Computed values

PET-OMat-S+D3(BJ) (machine-learned potential) gives monoclinic MgMnSe2 (space group Cm) (+1% biaxial strain parallel to (001)) an energy relative to the unstrained cell of 0.900 meV/atom and a mean in-plane stress, positive in tension of 0.561 GPa.
LDA predicts that zincblende gallium(III) antimonide (space group F-43m) (+1% axial strain in the [110] direction) has an energy relative to the unstrained cell of 0.622 meV/atom and a uniaxial stress, positive in tension of 0.694 GPa.
PET-OMat-S (machine-learned potential) gives rhombohedral Th2Sn3Bi3 (space group R-3m) (-1.5% axial strain in the [0001] direction) an energy relative to the unstrained cell of 1.642 meV/atom and a uniaxial stress, positive in tension of -1.193 GPa.
CHGNet 0.3.0 (machine-learned potential) gives hexagonal PtVSi (space group P63/mmc) (+1.5% biaxial strain parallel to (0001)) an energy relative to the unstrained cell of 1.893 meV/atom and a mean in-plane stress, positive in tension of 1.683 GPa.
PBE+D3(BJ) predicts that hexagonal PbSi4C7 (space group P-6) (+1.5% axial strain in the [1-100] direction) has an energy relative to the unstrained cell of 4.229 meV/atom and a uniaxial stress, positive in tension of 6.750 GPa.
MACE-MPA-0 (machine-learned potential) predicts that AlB2-type holmium diboride (+2% biaxial strain in (0001), no Poisson relaxation) has an energy relative to the unstrained cell of 12.31 meV/atom and a mean in-plane stress, positive in tension of 7.920 GPa.
PBEsol predicts that hexagonal Y2ScAlO6 (space group P-6m2) (+0.5% biaxial strain parallel to (0001)) has an energy relative to the unstrained cell of 0.531 meV/atom and a mean in-plane stress, positive in tension of 1.282 GPa.
PBEsol+D3(BJ) gives triclinic H2ZnSO5 (space group P-1) (-3.6% biaxial strain parallel to (100)) an energy relative to the unstrained cell of 12.55 meV/atom and a mean in-plane stress, positive in tension of -5.941 GPa.